DFT results

[r²SCAN] Co2NiAl3 in P4/mmm, no. 123, same cell size and shape as Co2PtAl3: average distance from each atom to its closest neighbor = 2.516 Å, avg. NN distance at the Ni site (12 neighbors) = 2.650 Å
[r²SCAN] Li2MgZnN2 in R3m, no. 160, [11-20]–[1-100] shear strain: +4.5%: average distance from each atom to its closest neighbor = 2.079 Å, min. Zn–1NN distance = 2.097 Å, longest Zn–neighbour distance in the first coordination sphere = 2.452 Å
[r²SCAN+rVV10] TiMnTe4 in P-3m1, no. 164, [11-20]–[0001] shear strain: +0.75%: average distance from each atom to its closest neighbor = 2.731 Å, min. Ti–1NN distance = 2.773 Å, longest Ti–neighbour distance in the first coordination sphere = 2.775 Å
[r²SCAN] ZnFe7N2 in I4/mmm, no. 139: average distance from each atom to its closest neighbor = 2.049 Å, c-axis lattice parameter = 7.937 Å
[r²SCAN] Ti3RePd2 in P4/mmm, on the lattice of Ti3ReNi2: average distance from each atom to its closest neighbor = 2.606 Å, avg. NN distance at the Pd site (14 neighbors) = 2.810 Å
[HSE] Cs2HfBr2I4 in C2/m, no. 12, same cell size and shape as Tl2HfBr2I4: average distance from each atom to its closest neighbor = 2.979 Å, avg. NN distance at the Cs site (5 neighbors) = 3.933 Å
[r²SCAN] V4Cr in R-3m, no. 166, [11-20]–[0001] shear strain: +0.75%: average distance from each atom to its closest neighbor = 2.508 Å, min. V–1NN distance = 2.495 Å, longest V–neighbour distance in the first coordination sphere = 2.940 Å
[r²SCAN] Ti2Ni in I4/mcm, no. 140, same cell size and shape as Hf2Ni: average distance from each atom to its closest neighbor = 2.677 Å, avg. NN distance at the Ti site (15 neighbors) = 3.122 Å